At the r²SCAN+rVV10 level, bis(acetylacetonato)dioxomolybdenum adsorbed on a full inhibitor layer of (dimethylamino)trimethylsilane (bound by SiMe3(NMe2) → SiC5H14N* + ½ H2; 2.0 per nm²) on clean Mo(110) (1.54 nm² periodic slab model) (remark: the inhibitors move aside, over an unknown barrier) shows a d_min(Mo_mol–Mo_surf) of 2.47 angstrom.